DFT results

Crystal	System	Theory	Result
dissociation of adsorbed N2H4 into NH2NH* and H* on Ru(0001) bearing 1.3 hexafluoroacetylacetonate per nm²	1.59 nm² cell, hfac: hexafluoroacetylacetonate	rev-vdW-DF2	N-H distance in the transition state (breaking bond) 1.53 Å; magnitude of the transition state's imaginary frequency (rigid slab) 1224 cm-1; net Bader charge on the adsorbate in the transition state -0.06 e; zero-point correction to the forward barrier -0.26 eV
surface reaction N2H4* → NH2NH* + H* on the (111) face of rhodium at an initial methylcyclopentadienyl (MeCp) coverage of 1.9 nm⁻²	slab cell with a surface area of 1.57 nm²	rev-vdW-DF2	N-H distance in the transition state (breaking bond) 1.54 Å; magnitude of the transition state's imaginary frequency (rigid slab) 841 cm-1; net Bader charge on the adsorbate in the transition state -0.06 e; zero-point correction to the forward barrier -0.22 eV
reaction Mo((CH3)3CN)2(NH3)* → Mo((CH3)3CNH)((CH3)3CN)(NH2)* on Mo/N-terminated β-Mo2N(001)	-	rev-vdW-DF2	N-H distance in the transition state (breaking bond) 1.31 Å; N-H distance in the transition state (forming bond) 1.32 Å; magnitude of the transition state's imaginary frequency (rigid slab) 1476 cm-1; net Bader charge on the adsorbate in the transition state -0.77 e; zero-point correction to the forward barrier -0.14 eV
CH2NH(ads) → CH2N(ads) + H(ads) on Al-terminated D023-ZrAl3(110)	-	rev-vdW-DF2	N-H distance in the transition state (breaking bond) 1.46 Å; magnitude of the transition state's imaginary frequency (rigid slab) 1302 cm-1; net Bader charge on the adsorbate in the transition state -1.95 e; zero-point correction to the forward barrier -0.20 eV
reaction NH2* + O* → NH* + OH* on Sc/Si-terminated ScSi(010) (axes c < a < b)	-	rev-vdW-DF2	N-H distance in the transition state (breaking bond) 1.46 Å; H-O distance in the transition state (forming bond) 1.18 Å; magnitude of the transition state's imaginary frequency (rigid slab) 1175 cm-1; net Bader charge on the adsorbate in the transition state -1.92 e; zero-point correction to the forward barrier -0.16 eV
NH3* → NH2* + H* step on the (001) face of Al/Cu-terminated η2-CuAl, indexed with b < c < a	-	rev-vdW-DF2	N-H distance in the transition state (breaking bond) 1.57 Å; magnitude of the transition state's imaginary frequency (rigid slab) 1121 cm-1; net Bader charge on the adsorbate in the transition state -0.91 e; zero-point correction to the forward barrier -0.23 eV